Simulation summary

[r²SCAN+rVV10] Cs2Hg3Sn2S8 (P-1): elastic constant (C24) = -4.6 GPa, elastic constant (C25) = -0.7 GPa, elastic constant (C26) = -4.9 GPa, elastic constant (C34) = 5.9 GPa, elastic constant (C35) = 0.0 GPa, elastic constant (C36) = 0.5 GPa